Formula & Symmetry & Case & Functional & Remark & Result \\
\hline
α-cristobalite SiO$_2$(101) slab with single (Q3) silanols at a coverage of 4.9 nm⁻² & - & O atom (in CH3O3S; bonded to S) of the adsorbed product of the step OH* + MeSO3H → O3SMe* + H2O, surface coverage 0.61 nm⁻² & r²SCAN on r²SCAN+rVV10 geometries & the product may have lower forms & ground-state Bader charge of O -1.30 e; Bader charge on core-ionised O, counting the hole's positive charge -0.71 e; Bader electrons gained by the adsorbate upon core-hole creation (overestimates the charge transfer) 0.09 \\
copper & Fm-3m & F_Cu–S_Cu defect pair, supercell with 108 lattice sites & r2SCAN & this method missed its lab check on indium's pairs in Cu and Ag; the two sharing one site, which wasn't tried, may be lower & binding energy (most stable structure identified, positive for attraction and negative for repulsion) 0.492 eV \\
Co_6 cluster on bare TaN(100) with a distorted cubic structure of the substrate & - & adsorbed without reacting with the surface & r²SCAN+rVV10 & this method missed its lab check; the slab's magnetism may be an artefact; a soft, vacancy-free slab, unlike the real crystal; the flat form isn't level & energy of the heaped or upright form less the flat-lying form -0.06 eV \\
a free-standing (011) film of 8 cation layers cut from polar orthorhombic (Pca21) HfO2 & - & polar axis c, with 1 × (Cl⁻ added on the positive face and H⁺ added on the negative face) per 37 Å² cell & r²SCAN+rVV10 & not checked against measurements & ⟨M–O⟩ bond length of 2-coordinated O at the negative polar (P⁻) termination 2.05 Å; Bader charge averaged over O atoms bound to 2 cations on the face with negative polarization charge -1.31 e; ⟨M–O⟩ bond length of 3-coordinated O at the negative polar (P⁻) termination 2.11 Å; Bader charge averaged over O atoms bound to 3 cations on the face with negative polarization charge -1.31 e; d$_{avg}$(OH–cation) for 2-fold coordination at the negative polar surface 2.19 Å; average net Bader charge of 2-fold cation-coordinated OH at the negative polar surface -0.71 e \\
alpha-quartz GeO2 & P3121 & In on Ge's site, in the growth that favours it most, with chemical potentials relative to the elements of -3.2 eV for In and -3.08 eV for Ge & r²SCAN with HSE06 band edges + a polaron self-interaction correction & not converged with the cell's size; not checked against measurements & defect formation energy ΔH$_D$,q (q = 0, E$_F$ = E$_V$) 3.07 eV \\
diamond(111), with one H on each top C atom & - & band of the bend of CH bonded to three C (mixed with the motion of the slab's own bonds; 8 modes per cell) at the reacting site before the step C-H* + SiMe3(NMe2) → C-SiMe3* + HNMe2, 0.9 nm² cell & PBEsol & - & mean harmonic wavenumber weighted by IR intensity 1201 1/cm \\
gas-phase dissociative ionization e⁻ + Ir(Me-amd)(C2H4)2 → Ir(Me-amd)(C2H4)⁺ + C2H4 + 2 e⁻ & - & Me-amd: N,N'-dimethylacetamidinato & B2GP-PLYP-D3(BJ)//ωB97X-D3(BJ) & not checked against measurements & thermochemical reaction threshold ΔE(0 K) 8.53 eV \\
In-Zn-O in the amorphous phase (In:Zn at. ratio 2:1) & - & O atom (bonded to 4 In; 3.44 Å from the defect) at an O vacancy holding one H (charge +1; as H on metal; the missing O was bonded to 3 In; nearest metals In at 1.8 Å, In at 2.1 Å, In at 3.5 Å, In at 3.6 Å and In at 3.6 Å) & HSE06 on r²SCAN geometries & such values missed their lab check; a learned potential made the glass; includes a lasting rearrangement of the glass & ¹⁷O quadrupolar coupling constant C_Q -2.56 MHz \\
Zr(NMe2)4 adsorbed on bare C54-TiSi2(001) & - & adsorbed without dissociation, 0.64/nm² & r²SCAN+rVV10 & not checked against measurements; the thin slab distorts; the surface is metastable, as it has a lower form; a bond of the surface opens & E$_{slab}$+ads − E$_{slab}$ − E$_{ads}$,free -3.63 eV \\
reaction Rh(MeCp)(chd)* + O* → Rh(chd)* + cyclo[C(CH3)(O)CHCHCHCH]* on Rh(111) & - & chd: 1,3-cyclohexadiene & harmonic transition-state theory on r²SCAN+rVV10//rev-vdW-DF2 & the same calculation in rev-vdW-DF2 missed its lab check on barriers; the path may rise further; only an estimate, as no saddle converged; the slab's lower magnetic state isn't used & log10 of the forward rate constant in s⁻¹ at 200 °C, per site at unit coverages 9.3; log10 of the forward rate constant in s⁻¹ at 300 °C, per site at unit coverages 9.7; log10 of the forward rate constant in s⁻¹ at 400 °C, per site at unit coverages 10.1; log10 of the reverse reaction rate per site in s⁻¹ at unit coverages and 300 °C 0.3 \\
amorphous InGaZnO4 of low density (5.24 g/cm³) & - & In atom (bonded to 4 O; to 5 O without the defect; 3.34 Å from the defect) at interstitial H (charge -1; as a hydroxyl; nearest metals Zn at 2.5 Å, In at 2.7 Å, Zn at 2.7 Å, Ga at 3.0 Å and Zn at 3.2 Å) & HSE06 on r²SCAN geometries & such values missed their lab check, which had only other elements; a learned potential made the glass; metals trap two of the electrons, and in HSE06 such forms are almost never as stable as charge +1; includes a lasting rearrangement of the glass & ¹¹⁵In C_Q 278 MHz \\
HZO & Pc & nearest-neighbor H$_{\mathrm{i}}$–O$_{\mathrm{i}}$ pair, atomically ordered alloy, global-minimum geometry for each charge state q & DD-r²SCAN & not checked against measurements & lowest eigenvalue of the elastic dipole tensor in charge state -1, with the Fermi level at the VBM (positive for lattice expansion) 7.3 eV; second-largest principal value of the elastic dipole tensor P$_{ij}$ at q = -1 with the Fermi level at the valence band edge (positive sign for expansion) 12.9 eV; largest elastic dipole eigenvalue at charge -1, Fermi energy at the valence-band maximum (positive if the lattice expands) 19.3 eV \\
Ta(NtBu)(NEt2)3 adsorbed on Si(100)-(2×1), with one OH and one H on each dimer, and every OH on the same side of the row & - & adsorbed without dissociation, 0.42/nm² & r²SCAN+rVV10 & not checked against measurements; at best metastable, as a reacted form is lower in r2SCAN+rVV10 & E$_{slab}$+ads − E$_{slab}$ − E$_{ads}$,free -1.08 eV \\
Si DB with three C nearest neighbours near the interface of SiO$_2$/4H-SiC, polar faces & - & 0.8 Å into the 4H-SiC from interface 1, the Si face, (0001), of 4H-SiC against SiO2, total charge 0, reaction: Si• + NH3 → Si-NH2 + H & r²SCAN+rVV10 & one path at one site in one model; an end point may not be fully relaxed; more than one step, with one saddle converged; not checked against measurements & activation energy for the reverse reaction, E$_a$,r 0.39 eV \\
amorphous In-Ga-Zn oxide (In:Ga:Zn = 1:3:6) & - & O atom (neighbours Ga at 1.86 Å (which has 4 O), Ga at 1.98 Å (4 O), Zn at 2.06 Å (4 O), Zn at 2.08 Å (4 O); 3.01 Å from the defect) at an O vacancy (charge 0; the missing O was bonded to 2 Ga and 1 Zn; nearest metals Ga at 1.3 Å, Ga at 1.7 Å, Zn at 2.3 Å, Ga at 3.1 Å and Zn at 3.1 Å), 1 eV broadening, energy scale calibrated to ZnO's measured peak & r²SCAN with half a core hole & not checked against measurements; a learned potential made the glass & O K-edge XAS peak cross-section (1st of 3 peaks) 1.17 Mb; σ$_{peak}$ (O K-edge, 2nd of 3 peaks) 1.22 Mb; O K-edge XAS peak height (absolute cross section, 3rd of 3 peaks) 1.32 Mb \\
Ca3Ag8 & Im-3m & r2SCAN structure & r²SCAN + Boltzmann transport with a constant mean free path & not checked against measurements & relative resistivity change in a transverse magnetic field (orbital effect, averaged over three axes, B times mean free path of 100 T nm) 6.9 %; relative resistivity change in a transverse magnetic field (orbital effect, averaged over three axes, B times mean free path of 1000 T nm) 160 %; orbital Δρ$_∥$/ρ$_0$ averaged over three axes at Bℓ = 100 T·nm 4.1 %; orbital Δρ$_∥$/ρ$_0$ averaged over three axes at Bℓ = 1000 T·nm 46 % \\